{"formula": "bare (010) surface of NiSi (space group Pnma, b < a and b < c)", "case": "Cl atom (bonded to P) of intact adsorbed PCl3, adsorbate coverage of 0.89 per nm²", "xc": "RPBE ΔSCF on r2SCAN+rVV10 geometries", "remark": "its lab check passed, but had no case like this; the thin slab distorts; the surface is metastable, as it has a lower form; at best metastable, as a reacted form is lower", "Cl 2p3/2 binding energy (referenced to the Fermi level, calibrated to one measured line) [eV]": 198.66}